Calculated properties

crystal; symmetry; system; functional; remark; result
monoclinic ordered Sc2P0.5As0.5Bi; P2/m, #10; under +5.4% shear between [010] and [001]; PBEsol; -; "density of states N(E) averaged over approximately EF ± 0.2 eV 0.394 states/eV per atom; strain energy per atom 8.642 meV per atom; shear stress σs 2.292 GPa"
LaCu2In3; P6/mmm; -; optB86b-vdW; -; density of states N(E) averaged over approximately EF ± 0.2 eV 0.396 states/eV per atom
tetragonal Ca5Mg; P4/mmm, #123; -; PBEsol; -; "density of states N(E) averaged over approximately EF ± 0.2 eV 1.221 states/eV per atom; G_Hill 8.72 GPa; Young's modulus (Voigt–Reuss–Hill average) 22.84 GPa; elastic tensor component C11 32.71 GPa; elastic tensor component C12 9.38 GPa; elastic tensor component C13 18.56 GPa"
MoPd; Pmma; -; rMS-RPBEl; -; "density of states N(E) averaged over approximately EF ± 0.2 eV 0.774 states/eV per atom; ⟨vF⟩ 3.867 10⁵ m/s"
hexagonal Cu3Sn; P63/mmc, #194; +1% (0001) biaxial strain; r2SCAN+SOC; -; "density of states N(E) averaged over approximately EF ± 0.2 eV 0.280 states/eV per atom; strain energy per atom 1.587 meV per atom; average of the two in-plane principal stresses (tension taken as positive) 1.751 GPa"
hexagonal Sc3Si; P63/mmc, #194; -; HSE06; doubtful: the k-mesh, or the interpolation on it, may be too coarse; density of states N(E) averaged over approximately EF ± 0.2 eV 1.017 states/eV per atom
rhombohedral ordered HfSi1.5Ge0.5C2; R3m, #160; external pressure of 6 GPa; PBEsol; -; density of states N(E) averaged over approximately EF ± 0.2 eV 0.338 states/eV per atom
cubic C4CrNb3; Pm-3m, #221; +2% equibiaxial strain in (001), other strain components zero; LDA (VWN); -; "density of states N(E) averaged over approximately EF ± 0.2 eV 0.403 states/eV per atom; near-EF spin polarization 6.93 %; maximum spin magnetic moment on a single atom 1.969 Bohr magnetons"
orthorhombic Ru3W; Cmmm, #65; in the unit cell of WMo3; rev-vdW-DF2; -; "density of states N(E) averaged over approximately EF ± 0.2 eV 1.929 states/eV per atom; ⟨vF⟩ 2.583 10⁵ m/s"
trigonal Pd2Tl3; P-3m1, #164; -2.4% equibiaxial strain in (10-10), other strain components zero; PBEsol; -; "density of states N(E) averaged over approximately EF ± 0.2 eV 0.267 states/eV per atom; strain energy per atom 16.69 meV per atom; average of the two in-plane principal stresses (tension taken as positive) -5.568 GPa"
ScHfP2; R-3m; -; LDA; -; "density of states N(E) averaged over approximately EF ± 0.2 eV 0.347 states/eV per atom; ⟨vF⟩ 6.875 10⁵ m/s"
hexagonal NPdV2; P63/mmc, #194; -; vdW-DF-cx; -; density of states N(E) averaged over approximately EF ± 0.2 eV 0.639 states/eV per atom
orthorhombic B4InSb5; Imm2, #44; -; r2SCAN; -; density of states N(E) averaged over approximately EF ± 0.2 eV 0.071 states/eV per atom
tetragonal HgNi2Sc3; P4/mmm, #123; -; BLYP; -; density of states N(E) averaged over approximately EF ± 0.2 eV 0.745 states/eV per atom
tetragonal N3V4; I4/mmm, #139; -; HSE06; -; density of states N(E) averaged over approximately EF ± 0.2 eV 0.265 states/eV per atom
cubic Hf3NTa; Pm-3m, #221; -; HSE06; -; "density of states N(E) averaged over approximately EF ± 0.2 eV 0.380 states/eV per atom; G_Hill 104.8 GPa; Young's modulus (Voigt–Reuss–Hill average) 262.0 GPa; elastic tensor component C11 274.8 GPa; elastic tensor component C12 124.4 GPa; elastic tensor component C44 130.9 GPa"